r2SCAN+rVV10 predicts that CsAgCuVTe4 [No. 33] has a compression modulus of 20 GPa.
r2SCAN+rVV10 predicts that CaZrTiN3 [No. 156] has a compression modulus of 209 GPa.
r2SCAN gives Pt3In2Se2 [No. 166] a compression modulus of 83 GPa.
r2SCAN+rVV10 gives In5As3P2 [No. 5] a compression modulus of 64 GPa.
r2SCAN+rVV10 predicts that K2BaOs4O12 [No. 148] has a compression modulus of 96 GPa.
r2SCAN+D4 predicts that Sb4Te3 [No. 166] has a compression modulus of 32 GPa.
r2SCAN+rVV10 predicts that Ca2YN2 [No. 166] has a compression modulus of 58 GPa.
r2SCAN gives NaIn2S3 [P-3m1] a compression modulus of 55 GPa.
r2SCAN gives Sc3Al8Ge [Pmmm] (no spin) a compression modulus of 91 GPa.
r2SCAN predicts that LuRuSi3 [Cmmm] has a compression modulus of 103 GPa.
r2SCAN gives Mn2Si3 [P-4c2] a compression modulus of 164 GPa.
r2SCAN+rVV10 predicts that ZrTiNb3In [No. 99] has a compression modulus of 134 GPa.
PBEsol gives η-AuSn4 [No. 68] a compression modulus of 63 GPa.
r2SCAN gives InAlO3 [Pnma] a compression modulus of 164 GPa.
r2SCAN+rVV10 gives Au3AsS3 [No. 161] a compression modulus of 40 GPa.
r2SCAN predicts that Li8Cr3Si6F6 [No. 139] has a compression modulus of 94 GPa.
r2SCAN gives ScCoAlSi [No. 36] a compression modulus of 131 GPa.
r2SCAN predicts that V2Au3N [No. 164] has a compression modulus of 162 GPa.
r2SCAN+rVV10 gives Hf3Te2 [No. 139] a compression modulus of 56 GPa.
r2SCAN gives YGa2 [No. 191] a compression modulus of 82 GPa.
r2SCAN predicts that vanadium dioxyfluoride [No. 9] has a compression modulus of 32 GPa.
r2SCAN gives Ti3SnN [No. 63] a compression modulus of 147 GPa.
r2SCAN+rVV10 gives Cs2AgVSe4 [Fddd] a compression modulus of 18 GPa.
r2SCAN predicts that D023 MgAg3 [I4/mmm] has a compression modulus of 89 GPa.
r2SCAN+rVV10 gives thallium selenite [No. 147] a compression modulus of 36 GPa.
r2SCAN predicts that NiCu3 [No. 221] has a compression modulus of 179 GPa.
r2SCAN+rVV10 predicts that LiMg2RuH7 [No. 194] has a compression modulus of 59 GPa.
r2SCAN gives RbCu2TaTe4 [No. 28] a compression modulus of 16 GPa.
r2SCAN gives sodalite-type tetracalcium trialuminate a compression modulus of 101 GPa.
r2SCAN predicts that TiNb4W2Zn [P4mm] has a compression modulus of 183 GPa.